First-principles data

Within HSE06 ΔSCF on r2SCAN geometries, a H interstitial defect adjacent to C at the O position (H(i)–C(O)) in corundum (Al2O3) (charge -1, atom: Al with 5 O at 1.87 to 2.09 Å and 1 C at 1.88 Å, 1.9 Å from the defect) (remark: such values missed their lab check, which had only other elements) is found to have a binding-energy shift of the Al 2p photoemission peak from its position in the defect-free material of -1.57 eV.

Within r2SCAN ΔSCF, C at the Al position (C(Al)) in wurtzite AlN (charge +1, atom: Al with 4 N at 1.86 to 2.00 Å, 3.1 Å from the defect) (remark: such values missed their lab check, which had only other elements) is found to have a binding-energy shift of the Al 2p photoemission peak from its position in the defect-free material of 0.67 eV, an initial-state component of the aluminum 2p XPS chemical shift, referenced to the defect-free host of 0.71 eV and a final-state term of the Al 2p CLS (referenced to the defect-free bulk) of -0.04 eV.